Task: estimate the B3PW91 result for PbSnSb2O8 (C2/m).
Answer: calculated energy band gap 2.91 eV

Q: What does HSE06+D3 give for Cu2TeI6 (R-3)?
A: The calculated energy band gap is 2.10 eV.

Task: estimate the PBEsol+D3 result for CsKTeF6 (P312) (+3.6% shear strain between [0001] and [11-20]).
Answer: calculated energy band gap 4.10 eV

Q: What does TASK give for BaOsGeO6 (P312)?
A: The calculated energy band gap is 0.29 eV.

Task: estimate the PBEsol result for ZrNiPdSi2 (I-4m2).
Answer: calculated energy band gap 0.00 eV

Q: What does r2SCAN50 give for Mg3Zn3S4Se2 (P3m1) (+2% uniaxial strain along [1-100], other dimensions held)?
A: The calculated energy band gap is 5.58 eV.

Task: estimate the r2SCAN result for MgSc4InC2 (P-6m2).
Answer: calculated energy band gap 0.00 eV

Q: What does mBEEF give for La3TaS7 (Cmcm) (+3% biaxial strain in the (001) plane, other dimensions held)?
A: The calculated energy band gap is 1.51 eV.

Q: What does r2SCAN+D3(BJ) give for C10H2F4O2S (P-1) (at 4 GPa)?
A: The calculated energy band gap is 3.22 eV.

Q: What does LDA give for TaCu (P4/mmm)?
A: The calculated energy band gap is 0.00 eV.

Task: estimate the HSEsol result for TiNiCu4Al2 (Pmmm) (+2% biaxial strain in the (010) plane).
Answer: calculated energy band gap 0.00 eV

Q: What does WC give for PdAu4 (Immm)?
A: The calculated energy band gap is 0.00 eV.

Task: estimate the r2SCAN result for Ba4PtPd (C2/m).
Answer: calculated energy band gap 0.00 eV

Task: estimate the r2SCAN result for Ag3BiO6 (Cmmm).
Answer: calculated energy band gap 0.00 eV

Q: What does r2SCAN+SOC give for H4CuO2Cl2 (Pmna) (at 7.5 GPa)?
A: The calculated energy band gap is 0.88 eV.

Q: What does r2SCAN-L give for CrPt5P (P4/mmm) (spins alternating (100) planes)?
A: The calculated energy band gap is 0.00 eV.